1. cubic LiPtSn [F4̄3m, no. 216]: r2SCAN share of sunlight that a flat surface absorbs 24 %, plasmonic quality −ε1/ε2 at 633 nm 2.14, reflectance at 633 nm 82 %, transmittance of daylight through a film 10 nm thick 45 %, contrast of the reflectance between polarisations at 633 nm 0 points, mean ε2 of the transitions between bands from 800 to 2500 nm 23.8
2. B2 ruthenium monoaluminide: r2SCAN share of sunlight that a flat surface absorbs 30 %, plasmonic quality −ε1/ε2 at 800 nm 6.68, reflectance at 800 nm 93 %, transmittance of daylight through a film 10 nm thick 67 %
3. hexagonal Lu₂SnC [P6₃/mmc, no. 194]: r2SCAN+rVV10 share of sunlight that a flat surface absorbs 47 %, plasmonic quality −ε1/ε2 at 633 nm 0.28, reflectance at 633 nm 57 %, transmittance of daylight through a film 10 nm thick 36 %, contrast of the reflectance between polarisations at 633 nm 31 points
4. K3PtAu2 [Cmcm]: r2SCAN+rVV10 share of sunlight that a flat surface absorbs 63 %, plasmonic quality −ε1/ε2 at 633 nm 0.15, reflectance at 633 nm 36 %
5. orthorhombic SrPdIn₄ [Cmcm, no. 63]: r2SCAN share of sunlight that a flat surface absorbs 28 %, plasmonic quality −ε1/ε2 at 633 nm 0.83, reflectance at 633 nm 72 %, transmittance of daylight through a film 10 nm thick 24 %
6. SrPtSb-type BaPtAs: r2SCAN share of sunlight that a flat surface absorbs 51 %, plasmonic quality −ε1/ε2 at 633 nm 0.73, reflectance at 633 nm 58 %, transmittance of daylight through a film 10 nm thick 57 %
7. tetragonal YReC [P4₂/mmc, no. 131]: r2SCAN+rVV10 share of sunlight that a flat surface absorbs 38 %, plasmonic quality −ε1/ε2 at 633 nm 0.64, reflectance at 633 nm 66 %, transmittance of daylight through a film 10 nm thick 30 %, contrast of the reflectance between polarisations at 633 nm 22 points, mean ε2 of the transitions between bands from 800 to 2500 nm 39.5
8. Li2Hg2In [P4/mbm]: r2SCAN share of sunlight that a flat surface absorbs 19 %, plasmonic quality −ε1/ε2 at 300 nm 2.25, reflectance at 300 nm 75 %, transmittance of daylight through a film 10 nm thick 28 %, contrast of the reflectance between polarisations at 300 nm 7 points
9. orthorhombic YGa [Cmcm, no. 63]: r2SCAN share of sunlight that a flat surface absorbs 52 %, plasmonic quality −ε1/ε2 at 555 nm 0.00, reflectance at 555 nm 44 %, transmittance of daylight through a film 10 nm thick 35 %, contrast of the reflectance between polarisations at 555 nm 26 points, ratio of the second-greatest to the greatest of the three principal plasma energies 0.84
10. trigonal SnSb₂ [P3̄m1, no. 164]: r2SCAN share of sunlight that a flat surface absorbs 10 %, plasmonic quality −ε1/ε2 at 300 nm 4.74, reflectance at 300 nm 86 %, transmittance of daylight through a film 10 nm thick 18 %, contrast of the reflectance between polarisations at 300 nm 1 points
11. cubic RuIrP [F4̄3m, no. 216]: r2SCAN share of sunlight that a flat surface absorbs 28 %, plasmonic quality −ε1/ε2 at 450 nm 0.00, reflectance at 450 nm 45 %, contrast of the reflectance between polarisations at 450 nm 0 points
12. cubic YPd₂In [Fm3̄m, no. 225]: r2SCAN share of sunlight that a flat surface absorbs 33 %, plasmonic quality −ε1/ε2 at 633 nm 1.46, reflectance at 633 nm 69 %, transmittance of daylight through a film 10 nm thick 62 %
13. rhombohedral Zr₃Al₂C₄ [R3̄m, no. 166]: r2SCAN+rVV10 share of sunlight that a flat surface absorbs 54 %, plasmonic quality −ε1/ε2 at 633 nm 0.00, reflectance at 633 nm 40 %
14. CuCoS4 [P21/c]: r2SCAN share of sunlight that a flat surface absorbs 62 %, plasmonic quality −ε1/ε2 at 633 nm 0.00, reflectance at 633 nm 32 %, transmittance of daylight through a film 10 nm thick 46 %, contrast of the reflectance between polarisations at 633 nm 9 points, ratio of the second-greatest to the greatest of the three principal plasma energies 0.96
15. rhombohedral Ca₂ZnAl₃ [R3̄m, no. 166]: r2SCAN share of sunlight that a flat surface absorbs 31 %, plasmonic quality −ε1/ε2 at 555 nm 0.16, reflectance at 555 nm 50 %, transmittance of daylight through a film 10 nm thick 31 %, contrast of the reflectance between polarisations at 555 nm 4 points, ratio of the second-greatest to the greatest of the three principal plasma energies 1
16. cubic MgMoPt [F4̄3m, no. 216]: r2SCAN share of sunlight that a flat surface absorbs 38 %, plasmonic quality −ε1/ε2 at 633 nm 0.42, reflectance at 633 nm 69 %, transmittance of daylight through a film 10 nm thick 18 %